HSE06-D3(BJ) predicts that the band of the bend of OH bonded to Si (mixed with the Si-O stretch of OH bonded to Si; one mode per cell) at the reacting site after the step O-HfCl3* + H2Se → O-HfCl2(SeH)* + HCl (earlier: HfCl4 binds at O-H and loses Cl as HCl) on α-cristobalite SiO₂(101) slab bearing 4.9 single silanols (≡Si-OH) per square nanometer of surface (1.6 nm² per periodic cell) (remark: not checked against measurements; the product may have lower forms) has an integrated IR absorption intensity per cell, polarised along the surface normal of 1.4 km/mol.